{"formula": "Sn2PtS6", "case": "Sn_S^0 (next to 3 Sn) in a sheet, 27-atom cell", "xc": "HSE06", "geometric thickness (center to center of the outermost atoms) [Å]": 3.844, "mean radial displacement of the defect's first coordination shell (positive outward) [Å]": 0.011, "maximum host-atom displacement Δr_max [Å]": 0.318}
{"formula": "Hf2SnS6", "case": "Vac_S^0 in a sheet, 36-atom cell", "xc": "HSE06", "geometric thickness (center to center of the outermost atoms) [Å]": 3.227, "mean radial displacement of the defect's first coordination shell (positive outward) [Å]": 0.208, "maximum host-atom displacement Δr_max [Å]": 0.529}
{"formula": "zirconium(II) iodide", "case": "Vac_Zr^0 in a sheet, 36-atom cell", "xc": "PBEsol", "geometric thickness (center to center of the outermost atoms) [Å]": 4.414, "mean radial displacement of the defect's first coordination shell (positive outward) [Å]": -0.024, "maximum host-atom displacement Δr_max [Å]": 0.457}
{"formula": "HfZrSSe3", "case": "Vac_Zr^0 in a sheet, 48-atom cell", "xc": "r2SCAN", "geometric thickness (center to center of the outermost atoms) [Å]": 3.338, "mean radial displacement of the defect's first coordination shell (positive outward) [Å]": -0.273, "maximum host-atom displacement Δr_max [Å]": 2.047}
{"formula": "YSiTe3", "case": "neutral Si-on-Te antisite in a sheet, 40-atom cell", "xc": "r2SCAN", "geometric thickness (center to center of the outermost atoms) [Å]": 3.950, "maximum host-atom displacement Δr_max [Å]": 0.085}
{"formula": "14H-lead diiodide", "sg": "P3m1, #156", "case": "two-dimensional crystal, 4 layers", "xc": "r2SCAN+rVV10", "remark": "doubtful", "geometric thickness (center to center of the outermost atoms) [Å]": 24.82, "average spacing between neighboring layers [Å]": 7.020}
{"formula": "WSTe", "case": "neutral S vacancy in a sheet, 36-atom cell", "xc": "HSE06", "geometric thickness (center to center of the outermost atoms) [Å]": 3.693, "mean radial displacement of the defect's first coordination shell (positive outward) [Å]": -0.045, "maximum host-atom displacement Δr_max [Å]": 0.136}
{"formula": "Y2OBr2", "case": "neutral Y vacancy (13-fold site) in a sheet, 20-atom cell", "xc": "r2SCAN", "geometric thickness (center to center of the outermost atoms) [Å]": 6.779, "maximum host-atom displacement Δr_max [Å]": 2.644}
{"formula": "SnWMoS6", "case": "neutral Sn-on-S antisite (next to 2 Mo and 1 W) in a sheet, 27-atom cell", "xc": "r2SCAN", "geometric thickness (center to center of the outermost atoms) [Å]": 4.106, "mean radial displacement of the defect's first coordination shell (positive outward) [Å]": 0.017, "maximum host-atom displacement Δr_max [Å]": 0.287}
{"formula": "BiSbSeTe2", "case": "Br_Te (next to 3 Bi) in a sheet, 12.5% Br", "xc": "r2SCAN", "geometric thickness (center to center of the outermost atoms) [Å]": 7.052, "average of the 3 shortest interatomic distances from the doping site [Å]": 3.066, "areal strain based on area per atom [%]": 1.773}
{"formula": "NbS2H", "sg": "R3m, #160", "case": "two-dimensional crystal, 2 layers", "xc": "HSE06+D3", "geometric thickness (center to center of the outermost atoms) [Å]": 9.600, "average spacing between neighboring layers [Å]": 6.358}
{"formula": "AgHS", "sg": "Aem2, #39", "case": "two-dimensional crystal, 4 layers", "xc": "r2SCAN+D3(BJ)", "geometric thickness (center to center of the outermost atoms) [Å]": 21.32, "average spacing between neighboring layers [Å]": 5.692}
{"formula": "silicon ditelluride", "case": "Vac_Si^0 in a sheet, 24-atom cell", "xc": "HSE06", "geometric thickness (center to center of the outermost atoms) [Å]": 4.291, "mean radial displacement of the defect's first coordination shell (positive outward) [Å]": -0.289, "maximum host-atom displacement Δr_max [Å]": 1.165}
{"formula": "Ni5AlSe2", "case": "Se_Ni^0 (10-fold site) in a sheet, 32-atom cell", "xc": "r2SCAN", "geometric thickness (center to center of the outermost atoms) [Å]": 6.808, "mean radial displacement of the defect's first coordination shell (positive outward) [Å]": 0.123, "maximum host-atom displacement Δr_max [Å]": 0.599}
{"formula": "ZnIn2S4", "case": "neutral Zn vacancy in a sheet, 28-atom cell", "xc": "PBEsol", "geometric thickness (center to center of the outermost atoms) [Å]": 9.522, "mean radial displacement of the defect's first coordination shell (positive outward) [Å]": 0.143, "maximum host-atom displacement Δr_max [Å]": 0.165}
{"formula": "TaMoSe4", "case": "Ta_Mo^0 in a sheet, 36-atom cell", "xc": "r2SCAN", "geometric thickness (center to center of the outermost atoms) [Å]": 3.389, "mean radial displacement of the defect's first coordination shell (positive outward) [Å]": 0.030, "maximum host-atom displacement Δr_max [Å]": 0.172}
{"formula": "ZnBi2F12", "case": "neutral F vacancy (site 1 of 6) in a sheet, 30-atom cell", "xc": "PBEsol", "geometric thickness (center to center of the outermost atoms) [Å]": 8.120, "mean radial displacement of the defect's first coordination shell (positive outward) [Å]": 0.719, "maximum host-atom displacement Δr_max [Å]": 1.446}
{"formula": "SnBiSbTe4", "case": "Sn_Sb^0 in a sheet, 28-atom cell", "xc": "r2SCAN", "geometric thickness (center to center of the outermost atoms) [Å]": 11.19, "mean radial displacement of the defect's first coordination shell (positive outward) [Å]": 0.009, "maximum host-atom displacement Δr_max [Å]": 0.040}
{"formula": "MnAsS4", "case": "neutral Mn vacancy in a sheet, 36-atom cell", "xc": "r2SCAN", "geometric thickness (center to center of the outermost atoms) [Å]": 2.875, "mean radial displacement of the defect's first coordination shell (positive outward) [Å]": 0.197, "maximum host-atom displacement Δr_max [Å]": 0.214}
{"formula": "Pt3Au2", "case": "(0001)-oriented film, about 12 Å thick ({111} on the underlying cubic axes), with Ni for the outermost Pt", "xc": "PBEsol", "remark": "doubtful", "geometric thickness (center to center of the outermost atoms) [Å]": 8.828}
{"formula": "MnTeMoO6", "case": "neutral Mo vacancy in a sheet, 36-atom cell", "xc": "HSE06", "geometric thickness (center to center of the outermost atoms) [Å]": 8.268}
{"formula": "TlCuSe", "sg": "P4/nmm, #129", "case": "two-dimensional crystal, 2 layers", "xc": "r2SCAN+rVV10", "remark": "doubtful: two programs disagree under rev-vdW-DF2", "geometric thickness (center to center of the outermost atoms) [Å]": 14.36, "average spacing between neighboring layers [Å]": 8.479}
{"formula": "TiMn2S6", "case": "Vac_S^0 (next to 3 Mn) in a sheet, 27-atom cell", "xc": "r2SCAN", "geometric thickness (center to center of the outermost atoms) [Å]": 2.894, "mean radial displacement of the defect's first coordination shell (positive outward) [Å]": 0.168, "maximum host-atom displacement Δr_max [Å]": 0.169}
{"formula": "CaPtH4", "case": "(001)-oriented film, about 10 Å thick (on the ordered crystal's own axes), with F for the outermost H", "xc": "PBEsol", "geometric thickness (center to center of the outermost atoms) [Å]": 10.26, "nearest-neighbour distance from a substitution site to the rest of the slab [Å]": 2.097}
{"formula": "Hf2TaSSe5", "case": "S_Se^0 (site 2 of 5) in a sheet, 27-atom cell", "xc": "r2SCAN", "geometric thickness (center to center of the outermost atoms) [Å]": 3.212, "mean radial displacement of the defect's first coordination shell (positive outward) [Å]": -0.031, "maximum host-atom displacement Δr_max [Å]": 0.061}
{"formula": "MgPSe3", "case": "Si substituting for P in a sheet, 25% Si", "xc": "r2SCAN", "geometric thickness (center to center of the outermost atoms) [Å]": 3.520, "average of the 4 shortest interatomic distances from the doping site [Å]": 2.244, "areal strain based on area per atom [%]": -0.195}
{"formula": "YInI6", "case": "Vac_I^0 in a sheet, 32-atom cell", "xc": "HSE06", "geometric thickness (center to center of the outermost atoms) [Å]": 3.934, "mean radial displacement of the defect's first coordination shell (positive outward) [Å]": 0.419, "maximum host-atom displacement Δr_max [Å]": 0.615}
{"formula": "Ga4TeSeS2", "case": "S_Se^0 in a sheet, 32-atom cell", "xc": "PBEsol", "geometric thickness (center to center of the outermost atoms) [Å]": 5.076, "mean radial displacement of the defect's first coordination shell (positive outward) [Å]": -0.036, "maximum host-atom displacement Δr_max [Å]": 0.048}
{"formula": "AsSeCl", "case": "Vac_As^0 in a sheet, 36-atom cell", "xc": "PBEsol", "geometric thickness (center to center of the outermost atoms) [Å]": 3.249, "mean radial displacement of the defect's first coordination shell (positive outward) [Å]": 0.042, "maximum host-atom displacement Δr_max [Å]": 0.351}
{"formula": "disilicon tritelluride", "case": "Si_Te^0 in a sheet, 30-atom cell", "xc": "r2SCAN", "geometric thickness (center to center of the outermost atoms) [Å]": 3.735, "mean radial displacement of the defect's first coordination shell (positive outward) [Å]": -0.220, "maximum host-atom displacement Δr_max [Å]": 0.230}
{"formula": "C3NH5Br", "sg": "P-1, #2", "case": "two-dimensional crystal, 1 layer", "xc": "HSE06+D3", "geometric thickness (center to center of the outermost atoms) [Å]": 4.098, "unit cell dimension a [Å]": 5.326, "lattice parameter b [Å]": 8.851}
{"formula": "Ge2Te3", "case": "Al_Ge (4-fold site) in a sheet, 3.57% Al", "xc": "r2SCAN", "geometric thickness (center to center of the outermost atoms) [Å]": 3.820, "average of the 4 shortest interatomic distances from the doping site [Å]": 2.561, "areal strain based on area per atom [%]": -0.066}